DFT results

Crystal  Symmetry  Case  Method  Remark  Result
RuCo2Ga  #225  -  HISS  without LO-TO splitting  highest zone-center phonon frequency 239 cm-1
Li2NiO2  #166  -  PBEsol  doubtful  lattice constant c 19.37 Å
Sn2Si3C4Ge  #119  -  PBEsol  without LO-TO splitting  highest zone-center phonon frequency 708 cm-1
LaCuZnGe2  I-4m2  -  r²SCAN  -  density of states within about 0.2 eV of the Fermi level 0.363 states/eV per atom; Drude plasma energy (mean over directions) 3.748 eV; Drude plasma energy (in the basal plane) 3.682 eV; Drude plasma energy (along c) 3.878 eV; resistivity times mean free path, ρλ (mean over directions) 21.40 10⁻¹⁶ Ω m²; resistivity times mean free path, ρλ (in the basal plane) 23.01 10⁻¹⁶ Ω m²
KRb3SeSO6  #156  -  r²SCAN  doubtful: the cell and its end members may not have kept one structure  energy of mixing from K4SeSO6 and Rb4SeSO6 in the P3m1 structure -13.89 meV/atom
TiSiC2  #115  -  SCAN  -  volume 11.7 Å³/atom
Pb2Zn2STe2Se  Pm  -  BEEF-vdW  -  formation energy -0.44 eV/atom
Mg2Sn2P3As  C2  +2.25% biaxial strain in the (001) plane  PBEsol  -  energy relative to the unstrained cell 6.973 meV/atom; mean in-plane stress, positive in tension 1.926 GPa
BaSiP2O8  C2/m  -  PBEsol  -  formation energy -2.70 eV/atom
full-Heusler TaFe2Al  Fm-3m  -  WC  -  formation energy -0.49 eV/atom
MgHfIrAl  F-43m  -  r²SCAN  -  formation energy -0.71 eV/atom
Si2GeSn  #160  pressurized to 8 GPa  r²SCAN  -  density of states within about 0.2 eV of the Fermi level 0.062 states/eV per atom
Ca2Rh  #225  -  PET-OMAD-S (machine-learned potential)  -  longitudinal speed of sound in a polycrystal 4.158 km/s; transverse speed of sound in a polycrystal 2.048 km/s; elastic Debye temperature 230.3 K
Rb4AlGa3Si2Ge2  #44  -  GW (G₀W₀@r²SCAN)  -  calculated band gap 0.24 eV
In7As2Sb5  #160  -  r²SCAN  without LO-TO splitting  highest zone-center phonon frequency 210 cm-1
LaZnIn2  #123  -  PET-OMat-S (machine-learned potential)  -  elastic constant C44 30.57 GPa; Poisson's ratio (Hill average) 0.278; longitudinal speed of sound in a polycrystal 3.435 km/s; transverse speed of sound in a polycrystal 1.905 km/s; elastic Debye temperature 213.6 K
TaNbCN  #25  with the lattice vectors of TaWCN  r²SCAN  -  electron-phonon coupling constant λ 0.456; electrons' mean free path at 300 K 5.270 nm
GaAlTe2Se  Cmc21  -  MACE-MPA-0+D3(BJ) (machine-learned potential)  -  volume 26.4 Å³/atom
In5Al3Sb8  #8  -  PBEsol  -  lowest optical phonon at the zone centre (negative if imaginary) 28.93 cm⁻¹
Na2CdGeS4  #82  -  HSE06  -  lowest optical phonon at the zone centre (negative if imaginary) 72.95 cm⁻¹
La3Zn3Si2Ge  #155  -  PBEsol  -  longitudinal speed of sound in a polycrystal 5.088 km/s; transverse speed of sound in a polycrystal 3.120 km/s; elastic Debye temperature 366.0 K
AuRhO2  #194  -  HSE12s  -  lowest optical phonon at the zone centre (negative if imaginary) 49.79 cm⁻¹
Ga2Al5P7  #44  -  PBEsol  -  formation energy -0.53 eV/atom
SrCu2GeP  #107  -  LDA  -  formation energy -0.55 eV/atom